Task: estimate the r2SCAN meta-GGA result for La2Ir3AlSi4 in P-4m2.
Answer: per-atom electron population of the occupied Al(3p) states 2.2, Al 3p-band center vs. E_F (occupied states) -4.42 eV, per-atom electron population of the occupied Si(3p) states 2.8 and Si 3p-band center vs. E_F (occupied states) -3.76 eV

Q: What does r2SCAN meta-GGA give for quaternary Heusler MnCoNiSn?
A: The per-atom electron population of the occupied Sn(5s) states is 1.4, the Sn 5s-band center vs. E_F (occupied states) is -9.08 eV, the per-atom electron population of the occupied Sn(5p) states is 3.4 and the Sn 5p-band center vs. E_F (occupied states) is -4.48 eV.

Task: estimate the r2SCAN+rVV10 result for PbHg2S2I2 in P4/mbm.
Answer: per-atom electron population of the occupied Pb(6s) states 2.0, DOS-weighted average of E − E_VBM over occupied Pb 6s states -7.00 eV, per-atom electron population of the occupied Pb(6p) states 1.5, per-atom electron population of the occupied Hg(5d) states 9.9, DOS-weighted average of E − E_VBM over occupied Hg 5d states -6.33 eV and per-atom electron population of the occupied S(3p) states 4.8

Task: estimate the r2SCAN meta-GGA result for AgRhSnS3 in Cmcm.
Answer: per-atom electron population of the occupied Ag(4d) states 9.8, Ag 4d-band center vs. E_F (occupied states) -4.03 eV, per-atom electron population of the occupied Rh(4d) states 7.8, Rh 4d-band center vs. E_F (occupied states) -2.75 eV, per-atom electron population of the occupied Sn(5s) states 1.5 and Sn 5s-band center vs. E_F (occupied states) -6.61 eV

Task: estimate the r2SCAN+U result for Ce3PuO4Cl4 in P4mm.
Answer: per-atom electron population of the occupied Ce(5d) states 1.2, DOS-weighted average of E − E_VBM over occupied Ce 5d states -4.75 eV, per-atom electron population of the occupied Ce(4f) states 1.2, DOS-weighted average of E − E_VBM over occupied Ce 4f states -0.49 eV, per-atom electron population of the occupied Pu(6d) states 1.2 and DOS-weighted average of E − E_VBM over occupied Pu 6d states -4.90 eV

Task: estimate the r2SCAN+rVV10 result for CsNdZnSe3 in Cmcm.
Answer: per-atom electron population of the occupied Cs(5p) states 6.0, DOS-weighted average of E − E_VBM over occupied Cs 5p states -7.81 eV, per-atom electron population of the occupied Nd(5d) states 1.9, per-atom electron population of the occupied Zn(3d) states 10, DOS-weighted average of E − E_VBM over occupied Zn 3d states -6.34 eV and per-atom electron population of the occupied Se(4p) states 4.9

Task: estimate the r2SCAN meta-GGA result for AgZnIn3 in P21/m.
Answer: per-atom electron population of the occupied In(5p) states 2.1 and In 5p-band center vs. E_F (occupied states) -3.36 eV

Q: What does r2SCAN meta-GGA give for Y2ZrNbN4 in P2/m?
A: The per-atom electron population of the occupied Y(4d) states is 1.6, the Y 4d-band center vs. E_F (occupied states) is -4.03 eV, the per-atom electron population of the occupied Zr(4d) states is 2.3, the Zr 4d-band center vs. E_F (occupied states) is -4.31 eV, the per-atom electron population of the occupied Nb(4d) states is 3.3 and the Nb 4d-band center vs. E_F (occupied states) is -3.81 eV.

Q: What does r2SCAN meta-GGA give for AgHg2PdF8 in P2/m?
A: The per-atom electron population of the occupied F(2p) states is 5.6 and the DOS-weighted average of E − E_VBM over occupied F 2p states is -4.34 eV.

Q: What does r2SCAN meta-GGA give for Sc4ZrCo5 in P4/mmm?
A: The per-atom electron population of the occupied Sc(3d) states is 2.0, the Sc 3d-band center vs. E_F (occupied states) is -1.67 eV, the per-atom electron population of the occupied Zr(4d) states is 3.2, the Zr 4d-band center vs. E_F (occupied states) is -2.43 eV, the per-atom electron population of the occupied Co(3d) states is 7.9 and the Co 3d-band center vs. E_F (occupied states) is -1.74 eV.

Task: estimate the r2SCAN meta-GGA result for Rh4IrIn5 in P4/mmm.
Answer: per-atom electron population of the occupied In(5p) states 2.0 and In 5p-band center vs. E_F (occupied states) -4.30 eV

Q: What does r2SCAN meta-GGA give for RhPtGa in Pnma?
A: The per-atom electron population of the occupied Ga(4p) states is 2.1 and the Ga 4p-band center vs. E_F (occupied states) is -4.37 eV.

Q: What does r2SCAN meta-GGA give for LaNiCu in Pmma?
A: The per-atom electron population of the occupied Cu(3d) states is 9.7 and the Cu 3d-band center vs. E_F (occupied states) is -3.17 eV.

Task: estimate the r2SCAN+rVV10 result for C14H12ClN5 in P-1.
Answer: per-atom electron population of the occupied Cl(3p) states 5.0 and DOS-weighted average of E − E_VBM over occupied Cl 3p states -3.71 eV

Q: What does r2SCAN meta-GGA give for EuNpP2 in R-3m?
A: The per-atom electron population of the occupied Eu(5d) states is 1.6, the per-atom electron population of the occupied Eu(4f) states is 6.7, the Eu 4f-band center vs. E_F (occupied states) is -0.26 eV, the per-atom electron population of the occupied Np(6d) states is 2.3, the per-atom electron population of the occupied Np(5f) states is 4.0 and the Np 5f-band center vs. E_F (occupied states) is -0.69 eV.

Q: What does r2SCAN meta-GGA give for LaCu2AlSn in P4/nmm?
A: The per-atom electron population of the occupied Al(3p) states is 2.4, the Al 3p-band center vs. E_F (occupied states) is -2.61 eV, the per-atom electron population of the occupied Sn(5s) states is 1.4, the Sn 5s-band center vs. E_F (occupied states) is -7.61 eV, the per-atom electron population of the occupied Sn(5p) states is 3.1 and the Sn 5p-band center vs. E_F (occupied states) is -2.57 eV.